{"formula": "Na6TeO6", "sg": "R-3", "xc": "r2SCAN", "high-frequency dielectric constant ε_∞ (r2SCAN)": 2.77}
{"formula": "As2 Se2 Te1", "sg": "R-3m", "xc": "HSE06, on the structure from r²SCAN+rVV10, of the electrons alone, at long wavelengths", "optical birefringence from the HSE06 hybrid functional": 2.084, "refractive index from the HSE06 hybrid functional": 5.847}
{"formula": "CsSb2S4", "sg": "P-1", "xc": "r2SCAN", "calculated Kane energy at the minimum direct band gap [eV]": 0.16}
{"formula": "intermetallic Li2AgGa2", "sg": "R-3m", "xc": "r2SCAN", "mass density [g cm⁻³]": 5.64, "energy relative to competing phases [meV per atom]": 78, "energy of cohesion [eV atom⁻¹]": 2.57, "Fermi-level density of states [per eV per atom]": 0.20}